Calculated properties

| crystal | system | theory | remark | result |
|---|---|---|---|---|
| TiH(N(CH3)2)2Cl adsorbed on Al-terminated Al3Ti(110) | - | rev-vdW-DF2 | - | C–N bond length in the adsorbate 1.48 Å; Ti–Cl bond length in the adsorbate 2.42 Å; Ti–H bond length in the adsorbate 1.86 Å |
| isolated Cu atom dissolved in a-SiOₓ of composition x = 1.75 | charge +1, mean over cells | DFT-r2SCAN | not checked against measurements; the glass is a bond-switching model | migration barrier over 10 Å from the lowest-energy site 0.81 eV |
| gas-phase dissociative ionization e⁻ + Zr(OMe)4(NH3) → Zr(OMe)4⁺ + NH3 + 2 e⁻ | - | r2SCAN-D4//ωB97X-D3(BJ) | not checked against measurements | Eth (thermochemical, 0 K) 9.19 eV |
| dimer-reconstructed Si(100)-(2×1) surface with each dimer atom capped by one H | etch step (*Ge)(*Si)(*SiH)SiF + HF(g) + H2O(g) → (*Ge)(*SiH)SiF2 + *SiH + H2O(g) (HF breaking the Si-Si back bond, with H2O as the proton's relay; Ge in place of one of the site's Si neighbours), 1.18 nm² cell | RPBE//r2SCAN+rVV10 | not checked against measurements | initial-state coadsorption energy E_coads for both molecules (negative values indicate binding) -0.27 eV; ΔEr from isolated reactants to desorbed products -0.38 eV; energy change from the separated reactants to the products as adsorbed, desorption not included -0.27 eV; reaction energy of the product desorption step -0.11 eV |
| amorphous SiO2 with 4.1 OH/nm² | reaction [C2H3O2]* + MoOF4 → F* + [C2H3O2]MoOF3 at a full inhibitor layer of acetic acid (bound by AcOH + OH* → C2H3O2* + H2O; 3.4 per nm²), less one molecule per cell,, 1.45 nm² cell, gas at 10 Pa | transition-state theory on r2SCAN+rVV10 | not checked against measurements; from a constrained structure, not a true saddle; one patch of a glass that a learned potential made; the slab has a lower form; with estimated vibrations | log10 of the net rate per site in s⁻¹ at 250 °C, ignoring competing reactions 3.9; log10 of the net rate per site in s⁻¹ at 400 °C, ignoring competing reactions 3.0; log10 of the net rate per site in s⁻¹ at 550 °C, ignoring competing reactions 2.4 |
| W⁺ + I + 2e⁻ channel of gas-phase WI electron ionization | - | PBE0-D3(BJ)//ωB97X-D3(BJ) | not checked against measurements; includes a large, rough spin-orbit shift | Eth (thermochemical, 0 K) 10.72 eV |
| freestanding (011)-oriented monoclinic ZrO2 (P21/c) thin film with a thickness of 5 cation layers | bare | r2SCAN+rVV10 | not checked against measurements | effective coordination number (ECoN) of cation layer 1 from the higher-vacuum-level surface 4.6; effective coordination number (ECoN) of cation layer 2 from the higher-vacuum-level surface 6.1; effective coordination number (ECoN) of cation layer 3 from the higher-vacuum-level surface 6.8; effective coordination number (ECoN) of cation layer 4 from the higher-vacuum-level surface 6.4; effective coordination number (ECoN) of cation layer 5 from the higher-vacuum-level surface 5.2 |
| Zn(SH) + H⁺ + 2e⁻ channel in the electron ionization of gas-phase ZnH(SH) | - | B2GP-PLYP-D3(BJ)//ωB97X-D3(BJ) | not checked against measurements | Eth (thermochemical, 0 K) 16.81 eV |